Simulation summary

Er3InSe2(010) slab (Immm, no. 71) | the study of adsorption in HSE06+D4 (starting from r2SCAN's structures) | adsorption energy of H by HSE06+D4 -0.45 eV
La2W2O9 (P-1, no. 2) | r2SCAN+rVV10 | shear modulus 46 GPa | Young's modulus 123 GPa
Ba15CaHf16O48 (Cm) | r2SCAN0 | magnetic moment 0.0 μB per atom
Nb2W5 (R-3m, no. 166) | r²SCAN | magnetic moment 0.0 μB per atom